According to MS2, Cu2Zn3Ca (space group Cmmm) has a D(E) averaged from about 0.4 eV below to about 0.4 eV above EF of 0.382 states/eV per atom.
At the WC level, NbTi2N3 (space group Pmmm) shows a D(E) averaged from about 0.4 eV below to about 0.4 eV above EF of 0.441 states/eV per atom.
At the PW91 level, Au (space group Im-3m) shows a D(E) averaged from about 0.4 eV below to about 0.4 eV above EF of 0.287 states/eV per atom.
According to PBE+D3(BJ), ZrTiHfSe4Te2 (space group Cm) has a D(E) averaged from about 0.4 eV below to about 0.4 eV above EF of 0.314 states/eV per atom and a mixing enthalpy with respect to C2/m Hf2ZrSe4Te2 and C2/m Ti2ZrSe4Te2 of 5.934 meV per atom.
According to PBEsol, Mo substituting for Fe in C15 ZrFe2 (space group Fd-3m) (1 in 16) has a D(E) averaged from about 0.4 eV below to about 0.4 eV above EF of 1.007 states/eV per atom, a spin polarization near the Fermi level of -12.85 %, a M_tot per cell of 21.03 μ_B and a largest local spin magnetic moment μ_spin of 1.741 μ_B.
According to PBEsol, Pd incorporated on the Pt sublattice (Pd_Pt) (site 2 of 2) in Ni3Pt3Fe2 (space group Pmm2) (16.7% Pd-doped) has a D(E) averaged from about 0.4 eV below to about 0.4 eV above EF of 0.907 states/eV per atom, a spin polarization near the Fermi level of -50.02 %, a M_tot per cell of 18.72 μ_B and a largest local spin magnetic moment μ_spin of 3.038 μ_B.
At the PBEsol level, Cu2SrO3 (space group Cmmm) shows a D(E) averaged from about 0.4 eV below to about 0.4 eV above EF of 0.301 states/eV per atom.
According to AM05, spinel Ti2CuS4 (remark: doubtful) has a D(E) averaged from about 0.4 eV below to about 0.4 eV above EF of 0.455 states/eV per atom.
At the PBEsol level, In3Sb (space group Pmm2) shows a D(E) averaged from about 0.4 eV below to about 0.4 eV above EF of 0.428 states/eV per atom.
At the rev-vdW-DF2 level, a sheet of Nb2CS2 shows a D(E) averaged from about 0.4 eV below to about 0.4 eV above EF of 0.298 states/eV per atom.
At the PBE+D3(BJ) level, SnHfW2S8 (space group Pmm2) shows a D(E) averaged from about 0.4 eV below to about 0.4 eV above EF of 0.417 states/eV per atom.
According to GFN1-xTB (tight binding), SnGe9 (space group Cm) has a D(E) averaged from about 0.4 eV below to about 0.4 eV above EF of 0.076 states/eV per atom.
At the PBE level, a neutral Nb vacancy in TaNbC2 (space group P-6m2) (32-atom cell) shows a D(E) averaged from about 0.4 eV below to about 0.4 eV above EF of 0.323 states/eV per atom.
According to PBE, the neutral C vacancy (V_C) (next to 2 Nb and 4 Ta) in NbTa3C3Si (space group Immm) (calculated in a cell of 32 atoms) has a D(E) averaged from about 0.4 eV below to about 0.4 eV above EF of 0.460 states/eV per atom.
At the r2SCAN level, Al4Ni3 (space group R-3m) shows a D(E) averaged from about 0.4 eV below to about 0.4 eV above EF of 0.542 states/eV per atom.
At the r2SCAN level, Fe incorporated on the Co sublattice (Fe_Co) (6-fold site) in CaCu5-type Co5Y (10% Fe-doped) shows a D(E) averaged from about 0.4 eV below to about 0.4 eV above EF of 0.926 states/eV per atom, a spin polarization near the Fermi level of -71.22 %, a M_tot per cell of 16.48 μ_B and a largest local spin magnetic moment μ_spin of 2.755 μ_B.